Simulation summary

With r2SCAN on HSE06 geometries, we obtain for Zn on the Ge site in tetragonal GeO₂ (charge +1, spin 3/2, about C2h symmetry, nucleus: O with 3 Ge at 1.87 to 1.92 Å, 2.54 Å from the atom with the most spin, mean of 4 alike) an electric quadrupole interaction constant eQV_zz/h of O-17 of 6.85 MHz and a ∫(ρ↑ − ρ↓) dV over the atom's Voronoi cell of 0.052 electrons. With r2SCAN on HSE06 geometries, we obtain for the complex formed by Y on the Zr site and Nb on the Zr site in monoclinic ZrO₂ (charge -1, spin 1/2, about C1 symmetry, nucleus: O with 1 Nb at 2.02 Å and 2 Zr at 2.09 to 2.14 Å, 2.02 Å from the atom with the most spin) an electric quadrupole interaction constant eQV_zz/h of O-17 of -1.44 MHz and a ∫(ρ↑ − ρ↓) dV over the atom's Voronoi cell of 0.029 electrons. Calculations on N on O's site in ZrSiO4 (space group I41/amd) (charge +2, spin 1/2, about C1 symmetry, nucleus: O with 1 Si at 1.60 Å and 2 Zr at 2.15 to 2.35 Å, 2.5 Å from the atom with the most spin) with r2SCAN on HSE06 geometries (remark: a lower, rearranged state exists) yield an electric quadrupole interaction constant eQV_zz/h of O-17 of -2.76 MHz and a ∫(ρ↑ − ρ↓) dV over the atom's Voronoi cell of 0.053 electrons. Calculations on the complex formed by a Cu interstitial defect and Y on the Hf site in m-HfO₂ (charge +1, spin 1/2, about C1 symmetry, nucleus: O with 1 Cu at 1.90 Å, 2 Hf at 2.13 to 2.14 Å and 1 Y at 2.30 Å, 1.9 Å from the atom with the most spin) with DD-PBE0 on HSE06 geometries (remark: the sign means little, as η is near 1) yield an electric quadrupole interaction constant eQV_zz/h of O-17 of -3.99 MHz. With r2SCAN on HSE06 geometries, we obtain for the complex formed by an O vacancy and Hf on the Al site in α-Al₂O₃ (space group #167) (charge -1, spin 1, about C1 symmetry, nucleus: O with 4 Al at 1.86 to 1.98 Å, 3.23 Å from the atom with the most spin) (remark: the ground state is unsure) an electric quadrupole interaction constant eQV_zz/h of O-17 of 2.34 MHz and a ∫(ρ↑ − ρ↓) dV over the atom's Voronoi cell of 0.064 electrons. Calculations on the complex formed by N on the O site and B on the Si site in zircon-type HfSiO₄ (charge -1, spin 1/2, about Cs symmetry, nucleus: O with 1 Si at 1.62 Å and 2 Hf at 2.11 to 2.25 Å, 2.86 Å from the atom with the most spin, mean of 2 alike) with DD-PBE0 on HSE06 geometries (remark: the sign means little, as η is near 1) yield an electric quadrupole interaction constant eQV_zz/h of O-17 of -2.96 MHz. Calculations on Cr on the Sn site in rutile SnO₂ (space group #136) (charge 0, spin 1, about D2h symmetry, nucleus: O with 1 Cr at 1.96 Å and 2 Sn at 2.08 Å, 1.96 Å from the atom with the most spin, mean of 4 alike) with r2SCAN on HSE06 geometries yield an electric quadrupole interaction constant eQV_zz/h of O-17 of 5.57 MHz and a ∫(ρ↑ − ρ↓) dV over the atom's Voronoi cell of 0.003 electrons. Calculations on the complex formed by an O vacancy and W on the Hf site in HfZrO₄ (space group #7) (polar orthorhombic phase, Hf and Zr in alternate (001) planes, charge +1, spin 1/2, on the O site with 2 Hf and 2 Zr at a mean 2.19 Å, about C1 symmetry, nucleus: O with 1 W at 2.03 Å, 1 Zr at 2.11 Å and 1 Hf at 2.12 Å, 2.03 Å from the atom with the most spin) with r2SCAN on HSE06 geometries yield an electric quadrupole interaction constant eQV_zz/h of O-17 of -2.61 MHz and a ∫(ρ↑ − ρ↓) dV over the atom's Voronoi cell of 0.016 electrons.